DFT results

Calculations on O_i near the a-HfO2/a-SiO2 interface (a-HfO2, 1.3 Å from interface 1, bonding 3 Hf (charge +1) / 1 Hf + 1 Si (charge -2)) with TASK (remark: one site in one model; a metastable level in HSE06; includes a wider rearrangement of the stack; the defect moves or rebonds away from this site; not converged with the cell's size; its depth differs with its charge; the same calculation in HSE06 missed its lab check) yield a defect level (0/-1) above EV of a-HfO2 of 1.15 eV.
Calculations on near-interface oxygen vacancy in a-HfO2/a-Al2O3 (site in the amorphous HfO2 film, 3.0 Å off interface 1, CN = 3 (Hf)) with HSE (remark: one site in one model; a metastable level; not converged with the cell's size; a lower structure may be missing; this method missed its lab check) yield a defect level (+2/+1) above EV of a-HfO2 of 4.18 eV, a depth of the (+2/+1) defect level below the conduction band edge of amorphous HfO2 of 1.38 eV, a defect level (+2/+1) above EV of a-Al2O3 of 4.34 eV and a depth of the (+2/+1) defect level below the conduction band edge of amorphous Al2O3 of 1.10 eV.